Computed values

transition-state theory on rev-vdW-DF2//r²SCAN+rVV10 gives the reaction WF6 → WF5* + F* (opening one of the surface's Si-O bonds) on model SiOCH: methylated a-SiO2, 2.8 Si-CH3 nm⁻², 1.4 OH nm⁻² (1.45 nm² cell, gas at 10 Pa) (remark: this method missed its lab check on sticking probabilities; one patch of a glass that a learned potential made; the product can fall back, so it assumes a further step that takes 1 s; the slab may have a lower form; with estimated vibrations) a base-10 logarithm of the per-site net rate in s⁻¹ at 150 °C, assuming no competing reactions of -16.9, a base-10 logarithm of the per-site net rate in s⁻¹ at 250 °C, assuming no competing reactions of -16.3, a base-10 logarithm of the per-site net rate in s⁻¹ at 350 °C, assuming no competing reactions of -15.8 and a base-10 logarithm of the per-site net rate in s⁻¹ at 450 °C, assuming no competing reactions of -15.5.